Within a calculation of effective masses (r2SCAN on HSE06's structure, without spin-orbit coupling), Li2SrSiO4 (P3121) is found to have an energy separation between the highest and second-highest valence bands at the VBM k-point of 0.12 eV.

NiGa7Mo8O32 (Fmm2) was studied in r2SCAN+U, where its shear modulus of elasticity equals 98 GPa and its Young modulus equals 256 GPa.